First-principles data

We ran r2SCAN + T-matrix and Boltzmann transport on Ru replacing Si (Ru_Si) in 4H-SiC (4H, Si h-site, charge state 0, defect density 1e20 cm-3, 300 K, BTE-RTA) (remark: this method missed its lab check) and found that its frequency below which phonons carry 50% of the heat is 2.6 THz and its MFP below which phonons contribute 50% of the lattice thermal conductivity is 1200 nm.